DFT results

We ran r²SCAN+rVV10 on a surface Mg atom (bonded to 5 O, and to S of the adsorbate; 0.1 Å above the adsorbate-free surface's top heavy atom) beside reacted H2S (split into SH (on Mg) and H (on O)) on bare MgO(100) (coverage 0.71 per nm²) (remark: other products may be lower) and found that its minimum Mg–O bond length is 2.01 angstrom, its d_max(Mg–O) is 2.35 angstrom and its surface–adsorbate Mg–S bond length is 2.57 angstrom.